Calculated properties

An In atom (bonded to 6 O; 2.78 Å from the defect) at interstitial H (charge +1; as a hydroxyl; nearest metals Zn at 2.5 Å, Zn at 2.5 Å, In at 2.8 Å, In at 2.8 Å and Ga at 2.9 Å) in a-InGaZnO4 (low density, 5.24 g/cc) was studied in LAK on r2SCAN geometries (remark: such values missed their lab check, which had only other elements; a learned potential made the glass; includes a lasting rearrangement of the glass), where its QCC C_Q for In-115 equals -302 MHz.